Computed values

When BaLa2ZnSe4S in I4/mcm is calculated with r2SCAN+rVV10, the Wulff-averaged surface energy is 0.69 J/m2, the area fraction of the dominant facet family in the Wulff shape is 44 %, the degree of flatness of the equilibrium particle shape is 1.02, the elongation of the crystal's equilibrium form is 1, the Wadell sphericity of the Wulff polyhedron is 0.95 and the E$_{f}$ of a 5 nm nanoparticle is -1.913 eV per atom. We ran r2SCAN+rVV10 on KBi2 in C2/m and found that its Wulff-averaged surface energy is 0.33 J/m2, its area fraction of the dominant facet family in the Wulff shape is 28 %, its degree of flatness of the equilibrium particle shape is 1.07, its elongation of the crystal's equilibrium form is 1.31, its Wadell sphericity of the Wulff polyhedron is 0.90 and its E$_{f}$ of a 5 nm nanoparticle is -0.214 eV per atom.